Simulation summary

HSE06 gives Zr₄AuIn₃ (P4/mmm) a density of states within about 0.4 eV of the Fermi level of 0.506 states/eV per atom. r2SCAN+D3(BJ) gives ordered Hf₀.₂₅Zr₀.₂₅Ti₀.₅Se₂ (C2/m) a lattice constant a of 12.20 Å, a lattice constant b of 7.322 Å, a lattice constant c of 8.797 Å, a density of 5.845 g/cm³, a mean distance to the nearest neighbour of 2.587 Å and a β of the conventional cell of 133.9 °. r2SCAN predicts that Rh3Sn (Pm-3m) has a lattice constant a of 3.924 Å. vdW-DF-cx gives NbW3S3Se5 (Cm) a density of states within about 0.4 eV of the Fermi level of 0.314 states/eV per atom. HSE06 gives a neutral barium-on-indium antisite (site 2 of 3) in Ba₂AgZn₃In₄ (P-4m2) (30-atom supercell, elemental reference states) (remark: doubtful: it includes the strain energy of another functional's geometry) a formation energy of 1.1 eV. r2SCAN+D3(BJ) gives an ultrathin sheet of MgTe (R-3m) (layer count 1) an electron affinity of 2.8 eV. HISS gives the (001) surface of V₁₁Fe (Immm) (film 12.4 angstroms in thickness) (remark: doubtful: it includes the strain energy of another functional's geometry) a surface energy of 2.9 J/m². LDA predicts that MnReAl (I4mm) has a density of states within about 0.4 eV of the Fermi level of 0.582 states/eV per atom. LDA predicts that FeNi₆Ga (P4/mmm) has a net magnetic moment of 0.7 μB per atom. HSE06 gives the (100) surface of MgLaPd₂Al (P4/nmm) (film 12.8 angstroms in thickness) a density of states within about 0.2 eV of the Fermi level of 0.523 states/eV per atom. r2SCAN gives As substituting for P (site 3 of 3) in La2Pd3AgP4 (P-4m2) (12.5% As) a density of states within about 0.4 eV of the Fermi level of 0.305 states/eV per atom. AM05 predicts that substitutional indium on the silicon site (4-fold site) in SnSi₃CGe₃ (Amm2) (1-in-12 replacement) (remark: doubtful: it includes the strain energy of another functional's geometry) has a substitution energy of -0.7 eV. EAM (force field) predicts that the (10-11) surface of W₆Ni₇ (R-3m) (film 4.0 angstroms in thickness) has a surface energy of 2.7 J/m². PBEsol predicts that a (010)-oriented film of Ca₂MnO₄ (approximately 14 Å thick, indexed in the ordered unit cell, with Pb on the outermost Ca sites) has a net magnetic moment of 0.4 μB per atom. HSE06 predicts that the (11-20) surface of KCd₂Zn₂As₃ (R-3m) (film 8.4 angstroms in thickness) has a mean distance to the nearest neighbour of 2.619 Å, a distance between the film's outermost nuclei of 6.962 Å and a shortest distance between two atoms of 2.364 Å. LDA predicts that LaAgSeTe (R-3m) has a hole mass (harmonic mean over directions) of 0.712 m_e.